Simulation summary

| Compound | Symmetry | System | Method | Remark | Result |
|---|---|---|---|---|---|
| Zr3WSe8 | R-3m | - | HSE06 hybrid DFT | - | calculated energy gap 0.00 eV |
| WK4O5 | I4 | (110) biaxial strain, ε = -1% | r²SCAN-L | - | CBM effective mass 0.75 m_e |
| MnAl2TiO6 | R3 | -1% biaxial strain in the (0001) plane | HSE06 hybrid DFT | not the ground state | calculated energy gap 3.36 eV |
| iron monoboride | Cmcm | +1.5% strain along the [010] axis, no transverse cell relaxation | TPSS | doubtful | strain energy per atom 2.293 meV/atom; applied uniaxial stress (σ > 0 for tension) 6.562 GPa |
| Cu3CaO4 | Cmmm | -0.5% strain applied along the [010] axis | r2SCAN meta-GGA | - | net spin moment 0.12 Bohr magnetons per atom |
| Mo2VSn2S10 | P-3m1 | - | DFT-LDA | - | calculated energy gap 0.00 eV |
| PbCdLi2O4 | Cmmm | - | RPA@r²SCAN | - | ΔE relative to the P2/m configuration 9.978 meV/atom |
| Ni7Pd | P-6m2 | - | DFT (PBEsol) | - | calculated energy gap 0.00 eV |
| AuBiO2 | P21/m | - | MACE-MPA-0+D3(BJ) (machine-learned potential) | - | polycrystalline shear modulus in the Voigt-Reuss-Hill approximation 18.18 GPa; polycrystalline Young's modulus (Hill) 49.70 GPa; Poisson's ratio (Voigt–Reuss–Hill average) 0.367 |
| C2HCl5 | Pnma | +2.4% strain along the [001] axis, no transverse cell relaxation | HSE06+D3(BJ) | - | CBM effective mass 1.79 m_e |
| PbFe5 | P-3m1 | - | PET-OMat-S (machine-learned potential) | - | atomic volume 13.7 Å³ per atom |
| Hg3STe2 | Imm2 | - | LAK | - | atomic volume 34.3 Å³ per atom |
| dinickel nitride | P42/mnm | - | LDA (VWN) | - | calculated energy gap 0.00 eV |
| Rb2AsGeH | P21/m | - | DFT (PBEsol) | doubtful: the gap is so narrow that the bands may be inverted | CBM effective mass 0.17 m_e |
| Mn4As3 | C2/m | - | DFT (PBEsol) | not the ground state | calculated energy gap 0.00 eV |
| SiH2Br2 | C2/c | at 2 GPa | r²SCAN+D3(BJ) | doubtful | CBM effective mass 0.54 m_e |
| Mo5Nb4Al | P4/mmm | - | RPA@r²SCAN | - | ΔH_f -0.09 eV atom⁻¹ |
| AlCu6 | R-3 | - | DFT (PBEsol) | - | density of electronic states g(E) within roughly 0.2 eV on either side of the Fermi level 0.307 states/eV per atom |
| Al3Pt | P63/mmc | - | SevenNet-l3i5 (machine-learned potential) | doubtful: the cell is unstable against strain in DFT | c11 126.8 GPa; c12 196.7 GPa; c13 82.01 GPa; c33 195.5 GPa; c44 4.75 GPa |
| Al7NiRh2Pt4 | C2/m | - | DFT (PBEsol) | without LO-TO splitting | highest optical phonon frequency at Γ 352 1/cm |
| Be7HgS6Se2 | P3m1 | - | PET-OMat-S (machine-learned potential) | - | c44 43.61 GPa; Poisson's ratio (Voigt–Reuss–Hill average) 0.238; polycrystalline longitudinal sound velocity 6.136 km/s; S-wave velocity of the polycrystalline material 3.598 km/s; Debye temperature (elastic) 466.8 K |
| GaNiPdHf | F-43m | - | DFT (PBEsol) | - | density of electronic states g(E) within roughly 0.2 eV on either side of the Fermi level 0.641 states/eV per atom; mean magnitude of the group velocity on the Fermi surface 3.995 10⁵ m/s |
| Pb2Zn2SSe3 | Cm | - | MACE-MPA-0 (machine-learned potential) | without LO-TO splitting | highest optical phonon frequency at Γ 234 1/cm |
| SnAg2Cl6 | R-3 | (0001) biaxial strain, ε = -3% | PBEsol+D3 | - | calculated minimum direct energy gap 1.654 eV |